Calculations on Sr substituting for Ta in TaCo2Al in Fm-3m (1 in 8) with GGA-PBEsol yield a substitutional energy of 3.05 eV.
Calculations on Cd replacing Zn in ZnPd4Y2Si3 in P-4m2, no. 115 (1 in 4) with LDA (remark: doubtful: it includes the strain energy of another functional's geometry) yield a substitutional energy of 0.80 eV.
With SCAN, we obtain for Ag replacing Pt (site 1 of 2) in Al16Pt7Ti6 in Fm-3m, no. 225 (1 in 7) (remark: doubtful: it includes the strain energy of another functional's geometry) a substitutional energy of 3.62 eV.
Calculations on Br substituting for O (site 3 of 4) in Ba4Zr3O10 in I4/mmm (1 in 20) with MACE-MPA-0 (machine-learned potential) yield a substitutional energy of 3.01 eV.